First-principles data

La on Al's site next to Mg on Al's site in alpha-Al2O3 (R-3c) (charge 0, spin 1/2, about C1 symmetry, nucleus: O with 3 Al at 1.86 to 1.97 Å, 1 O at 2.12 Å and 1 Mg at 2.27 Å, with the most spin) was studied in DD-PBE0 on HSE06 geometries, where its isotropic ¹⁷O hyperfine coupling a equals -70.3 MHz, its axial ¹⁷O hyperfine coupling b (A∥ = a + 2b) equals -83.6 MHz, its quadrupole coupling eQVzz/h of ¹⁷O equals -7.93 MHz and its net spin on the atom (in its Voronoi cell) equals 0.505 electrons.
In substituting for Zr in monoclinic ZrO2 (charge 0, spin 1/2, about C1 symmetry, nucleus: O with 2 Zr at 2.04 to 2.11 Å and 1 In at 2.10 Å, 2.72 Å from the atom with the most spin) was studied in r2SCAN on HSE06 geometries (remark: a lower, rearranged state exists; in a test radical the isotropic part was over 25% off the all-electron value), where its isotropic ¹⁷O hyperfine coupling a equals -6.88 MHz and its axial ¹⁷O hyperfine coupling b (A∥ = a + 2b) equals -5.78 MHz.
The H–In complex (H_i–In_Hf) in monoclinic HfO2 (No. 14) (charge +1, spin 1/2, about C1 symmetry, nucleus: O with 2 Hf at 2.06 to 2.09 Å and 1 In at 2.07 Å, 2.72 Å from the atom with the most spin) was studied in hybrid DFT (HSE06), where its isotropic ¹⁷O hyperfine coupling a equals -6.73 MHz, its axial ¹⁷O hyperfine coupling b (A∥ = a + 2b) equals -5.59 MHz, its quadrupole coupling eQVzz/h of ¹⁷O equals -2.88 MHz, its field-gradient asymmetry η equals 0.67, its net spin on the atom (in its Voronoi cell) equals 0.031 electrons and its net s spin on the atom (in its PAW sphere) equals 0.001 electrons.
The Li–Al complex (Li_Ga–Al_Ga) in monoclinic Ga2O3 (charge 0, spin 1, on the Ga site with 4 O at a mean 1.84 Å and the Ga site with 6 O at a mean 2.00 Å, about C1 symmetry, nucleus: O with 3 Ga at 1.85 to 1.99 Å, 3.94 Å from the atom with the most spin) was studied in PBEsol on HSE06 geometries, where its isotropic ¹⁷O hyperfine coupling a equals -11.6 MHz, its axial ¹⁷O hyperfine coupling b (A∥ = a + 2b) equals -14.7 MHz, its quadrupole coupling eQVzz/h of ¹⁷O equals 2.62 MHz and its net spin on the atom (in its Voronoi cell) equals 0.181 electrons.
Within r2SCAN on HSE06 geometries, Os substituting for Mg in rock-salt MgO (charge +2, spin 1, about D4h symmetry, nucleus: O with 1 Os at 1.98 Å and 5 Mg at 2.17 to 2.30 Å, 1.98 Å from the atom with the most spin, mean of 2 alike) (remark: in a test radical the isotropic part was over 25% off the all-electron value) is found to have an isotropic ¹⁷O hyperfine coupling a of -10.4 MHz and an axial ¹⁷O hyperfine coupling b (A∥ = a + 2b) of 5.87 MHz.
Ir substituting for Si in alpha-quartz SiO2 (charge -1, spin 1, about C2 symmetry, nucleus: O with 1 Si at 1.60 Å and 1 Ir at 1.95 Å, 1.95 Å from the atom with the most spin, mean of 2 alike) was studied in hybrid DFT (HSE06), where its isotropic ¹⁷O hyperfine coupling a equals -5.38 MHz, its axial ¹⁷O hyperfine coupling b (A∥ = a + 2b) equals -10.6 MHz, its quadrupole coupling eQVzz/h of ¹⁷O equals -4.96 MHz, its field-gradient asymmetry η equals 0.72, its net spin on the atom (in its Voronoi cell) equals 0.118 electrons and its net s spin on the atom (in its PAW sphere) equals 0.002 electrons.